Computed values

| crystal | case | method | remark | energy difference between heaped or upright and flat-lying structures (former minus latter) [eV] |
|---|---|---|---|---|
| Zn_4 cluster on a 1T-SnS₂ monolayer | not reacted with the substrate | PBEsol | the same calculation in r2SCAN+rVV10 missed its lab check; the flat form isn't level | 0.18 |
| Sb6/Pt(111) | not reacted with the substrate | r2SCAN+rVV10 | this method missed its lab check; a larger cell may hold a lower, longer shape; the program warned about an electronic state | 4.80 |
| Mo_6 on clean α-MoO₃(010) | not reacted with the substrate | HSE06+D3(BJ)//r2SCAN+rVV10 | the same calculation in r2SCAN+rVV10 missed its lab check; an atom lies within the surface; a larger cell may hold a lower, longer shape; the program warned about an electronic state | -0.91 |
| 3-atom Mn cluster on the clean buckled-dimer Si(100)-p(2×2) surface | not reacted with the substrate | rev-vdW-DF2 | the same calculation in r2SCAN+rVV10 missed its lab check; an atom lies within the surface; may include a change of the surface itself; the heaped form may be barely stable, or a saddle; the flat form isn't level | 0.50 |
| supported Ag_3 cluster on a single layer of MoSe₂ | not reacted with the substrate | rev-vdW-DF2 | the same calculation in r2SCAN+rVV10 missed its lab check; the program warned about an electronic state | -0.23 |
| cluster of 4 Ir atoms on the bare monoclinic WO₃(001) surface | not reacted with the substrate | rev-vdW-DF2 | the same calculation in r2SCAN+rVV10 missed its lab check | 0.99 |
| 4-atom Sn cluster on the clean buckled-dimer Ge(100)-p(2×2) surface | not reacted with the substrate | rev-vdW-DF2 | the same calculation in r2SCAN+rVV10 missed its lab check; the flat form isn't level | 1.19 |
| cluster of 5 Re atoms on the bare GaN(101̄0) surface | not reacted with the substrate | rev-vdW-DF2 | the same calculation in r2SCAN+rVV10 missed its lab check; a larger cell may hold a lower, longer shape | 0.19 |
| supported Mg_4 cluster on bare β-phase Si₃N₄(0001) | not reacted with the substrate | HSE06+D3(BJ)//r2SCAN+rVV10 | the same calculation in r2SCAN+rVV10 missed its lab check; an atom lies within the surface; the surface is metastable, as it has a lower form | 1.75 |
| cluster of 4 Sn atoms on the bare NiAl(110) surface | not reacted with the substrate | r2SCAN+rVV10 | this method missed its lab check | 1.18 |
| a 3-atom In cluster on hydroxylated monoclinic HfO2(-111), with 2.3 terminal OH and 2.3 bridging OH per nm² | unreacted with the surface | PBEsol | the same calculation in r2SCAN+rVV10 missed its lab check | 0.22 |
| Mg 6-mer on monolayer hexagonal BN | not reacted with the substrate | RPA@PBEsol//r2SCAN+rVV10 | a larger cell may hold a lower, longer shape; not checked against measurements; its convergence wasn't tested | -0.34 |